crystal; symmetry; case; theory; remark; result
ordered Ge0.5Si2.5N4; No. 82; neutral native N interstitial (N_i), 28-atom cell; DD-r2SCANH; -; "calculated widest band gap in the vicinity of the Fermi level 2.824 eV; calculated E_gap (HOMO-LUMO) 2.824 eV; total spin magnetic moment of the cell 1 μB; highest spin magnetic moment among all atomic sites 0.413 μB"
Cu2MgSi2Sr; No. 164; neutral H at an interstitial site (H_i), 24-atom cell, from the pure elements; GGA-PBEsol; -; formation enthalpy -0.36 eV
In5P2As3; I-4m2; (100) surface, 4.2 Å film; r2SCAN+D4; -; EA 3.46 eV
Ge6Mo2W(0 0 1); No. 69; 14.0 Å film; LDA; -; work function 4.55 eV
La4YSe5; I4/m; (001) surface, 11.9 Å film; r2SCAN+SOC; doubtful: it includes the strain energy of another functional's geometry; surface energy σ 0.54 J/m2
AsCaPt; No. 187; substitutional Sr impurity at the Ca site (Sr_Ca), 25% Sr; rMS-RPBEl; -; DOS within ~0.4 eV of E_F 0.456 states/eV per atom
AsBiNa6(11-20); No. 187; 13.1 Å film; HSE; -; "average distance from each atom to its closest neighbor 2.984 Å; slab thickness between the outermost nuclei 11.06 Å; shortest interatomic distance 2.848 Å"
AlBaCaO6Ru; No. 216; -; GGA-PBEsol; not the ground state; net spin moment 0.26 μB per atom
IrSb2Sc6; No. 189; -; PET-OMAD-S (machine-learned potential); -; "C44 60.39 GPa; Poisson's ratio from the Hill-averaged bulk and shear moduli 0.289; longitudinal acoustic velocity (polycrystalline average) 4.660 km s⁻¹; polycrystalline transverse sound velocity 2.538 km s⁻¹; elastic-constant Debye temperature T_D 302.8 K"
GaGeMn; No. 129; substitutional Pb impurity at the Ge site (Pb_Ge), 12.5% Pb; r²SCAN; -; "unit-cell parameter a 4.110 Å; c-axis lattice parameter 5.940 Å; average bond length at the dopant site (9 nearest neighbors) 2.864 Å; volume change per atom 5.621 %"
rubidium calcium chloride(1 0 0); No. 127; 3.7 Å film; GGA-PBEsol; -; EA 2.17 eV
Ni2RuW; No. 123; substitutional Pt impurity at the Ru site (Pt_Ru), 1 in 8; r2SCAN+rVV10+SOC; -; DOS within ~0.4 eV of E_F 0.753 states/eV per atom